compound	symmetry	case	theory	net moment [μB/atom]
VAlBi	P3$_{1}$12	-	DFT-LDA	0.16
CoCu$_{2}$	I4/mmm	-	RPBE	0.52
H2NiO2	P-3m1	sheet, 2 layers	r2SCAN meta-GGA	0.40
GeCrTe$_{3}$	R$\bar{3}$	atomically thin sheet, 2-layer slab	HSEsol	0.60